Zr4InGaC2 (P-6m2) by r²SCAN -> interband ε2 (3 eV) 12, interband ε2 (5 eV) 11
YSc2Ru (Cmcm) by r²SCAN -> field gradient Vzz (Y) 5.87 ×10²¹ V/m², field gradient's asymmetry (Y) 0.18, field gradient Vzz (Sc) -1.06 ×10²¹ V/m², field gradient's asymmetry (Sc) 0.87, quadrupole coupling size (Sc) 5.64 MHz, highest NQR line (Sc) 1.11 MHz
Cu6GaAl (Pmm2) by r²SCAN -> electrons per atom (filled shells, Al 3p) 2.8, band centre from the Fermi level (filled shells, Al 3p) -3.97 eV
KNiTiS3 (P21/m) by r²SCAN -> nearest neighbours (Ni–S) 2.25 Å, nearest neighbours (Ti–S) 2.39 Å, nearest neighbours (K–S) 3.13 Å
Ca2Cu2In (C2/c) by r²SCAN -> reflectance (450 nm) 61 %, reflectance (550 nm) 66 %, reflectance (633 nm) 68 %, reflectance (650 nm) 69 %
LiPaVO5 (C2/c) by r²SCAN -> electron density of states mass 2.0 m_e, effective density of conduction states at 300 K 7.2e+19 per cm³, distance to the next conduction band of its spin 0.00 eV, distance to the conduction bottom of the other spin 0.51 eV, hole mass 2.8 m_e, hole density of states mass 1.7 m_e
NaCr(SO4)2 (C2/m) by HSE -> sizes of the largest moments within atomic spheres (Cr) 2.45 μB
Ti4ZnGaC2 (P-6m2) by r²SCAN -> mean Bader basin volume (Ti) 9.9 Å³, mean Bader basin volume (Zn) 21.7 Å³, mean Bader basin volume (Ga) 21.9 Å³, mean Bader basin volume (C) 13.0 Å³